cubic CdCu₄Ho(110) (F4̄3m), terminated by half a layer of Cu over HoCu₂Cd by r2SCAN → perpendicular relaxation of the outermost copper atoms away from the slab's central plane -0.24 Å
PdF<sub>4</sub> (palladium(IV) fluoride) (#43), Va<sub>F</sub> center, site 16b at 0.11 0.09 0.78 by r2SCAN with HSE06 band edges (remark: further charges may be stable) → transition level ε(-/0) measured from the VBM 2.71 eV, transition level ε(-/0) measured down from the CBM 0.27 eV
Sr(NO<sub>3</sub>)<sub>2</sub> (strontium dinitrate) (#205), Cu<sub>i</sub> center by r2SCAN with HSE06 band edges (remark: further charges may be stable) → FWHM at room temperature of the luminescence from hole capture by a centre of charge 0 0.67 eV
MnNb<sub>3</sub>S<sub>6</sub>(0001) (#182), top layer half a layer of Mn, then 3 S by r2SCAN → directionally averaged tensile surface stress -0.1 N/m
Ti<sub>3</sub>Al (trititanium aluminide) (#59), dilute limit of Si doping by r2SCAN (remark: it replaces Al; with a chemical potential of -1.13 eV for the replaced atom) → ΔH<sub>sol</sub> (elemental solute reference) -1.82 eV
Zr<sub>5</sub>N<sub>2</sub>(20-1) (#15), top layer half a layer of N, then 2 Zr by r2SCAN → directionally averaged tensile surface stress 1.1 N/m
Tl<sub>2</sub>GeSe<sub>3</sub> (#2), Sb<sub>Ge</sub> center by r2SCAN+rVV10 with HSE06 band edges → ZPL energy for hole capture by the 0 charge state 0.81 eV, E<sub>rel</sub> (h⁺ capture at q = 0) 0.37 eV, average phonon energy for hole capture in charge state 0 17 meV, lower bound to the Huang-Rhys S factor for hole capture at a centre in charge state 0 22.3, classical barrier ΔE<sub>b</sub> for non-radiative hole capture in the 0 charge state 0.13 eV, peak photon energy emitted if hole capture by the 0 charge state is radiative 0.44 eV
MoPt (Pmma), (100) surface, ending in MoPt over MoPt by r2SCAN → perpendicular relaxation of the outermost molybdenum atoms away from the slab's central plane -0.08 Å, perpendicular relaxation of the outermost platinum atoms away from the slab's central plane -0.02 Å
sapphire (aluminum(III) oxide), nearest-neighbor Ge<sub>Al</sub>–C<sub>Al</sub> pair by HSE06 (remark: C_Al–Ge_Al(-6) has rearranged away from the named sites; some electrons of C_Al–Ge_Al(-6) may be the host's own; C_Al–Ge_Al(-6) may not be converged) → net spin moment at charge -6 0 μB
BaSrAg<sub>3</sub>(010) (#63), top layer Sr, then Ag by r2SCAN → surface energy 0.44 J/m2
half-Heusler CaAuBi(110), top layer CaAuBi, then CaAuBi by r2SCAN+rVV10 → surface energy 0.86 J/m2
cubic yttrium sesquioxide (#206), nearest-neighbor H<sub>i</sub>–F<sub>O</sub> pair by HSE06 → association energy for F<sub>O</sub> (q = +1) + H<sub>i</sub> (q = +1) -> (F<sub>O</sub>-H<sub>i</sub>) (q = +2) (positive = bound) -0.25 eV, association energy for F<sub>O</sub> (q = +1) + H<sub>i</sub> (q = -1) -> (F<sub>O</sub>-H<sub>i</sub>) (q = 0) (positive = bound) 0.42 eV, association energy for F<sub>O</sub> (q = 0) + H<sub>i</sub> (q = -1) -> (F<sub>O</sub>-H<sub>i</sub>) (q = -1) (positive = bound) 0.14 eV, association energy for F<sub>O</sub> (q = -1) + H<sub>i</sub> (q = -1) -> (F<sub>O</sub>-H<sub>i</sub>) (q = -2) (positive = bound) -0.28 eV
CdZnTe<sub>2</sub>(11-20) (#160), top layer CdZnTe<sub>2</sub>, then CdZnTe<sub>2</sub> by r2SCAN+rVV10 → surface energy 0.36 J/m2
DyPS₄ (I4₁/acd, No. 142), Y_Dy defect, site 8b at 0 0.25 0.12, in the growth that favours it most by r2SCAN with HSE06 band edges → energy of formation for net charge 0 with the electron chemical potential at the VBM -0.06 eV
zinc-blende SiGe (F-43m), P on Si's site next to a vacancy of Si, an ordered alloy by HSE06 (remark: P_Si–v_Si(-3) can rearrange into a lower defect; P_Si–v_Si can rearrange into a lower defect; P_Si(+1) can rearrange into a lower defect) → association energy for P<sub>Si</sub> (q = +1) + Va<sub>Si</sub> (q = -3) + e⁻ -> (P<sub>Si</sub>-Va<sub>Si</sub>) (q = -3) (positive = bound) 1.08 eV
Ag2MgSnSe4 (I-4), (112) surface, ending in 3 Se (out of 4 Se) over Ag2MgSn, from the bulk band edges by r2SCAN+rVV10 → E<sub>vac</sub> − E<sub>VBM</sub> 6.11 eV